Simulation summary

Calculations on boron replacing nitrogen (B_N) (next to 2 Hf and 4 Y) in yttrium hafnium nitride (Y4HfN5) in I4/m (1 in 15) with r²SCAN+rVV10 yield an electronic DOS in a window of about ±0.4 eV centered on the Fermi energy of 0.112 states/eV per atom. With HSE06+D3, we obtain for an isolated sheet of PtZrSSe3 in Pm (2 layers) a calculated smallest direct gap of 1.243 eV and a hole eff. mass (directional harmonic avg.) of 0.470 m0.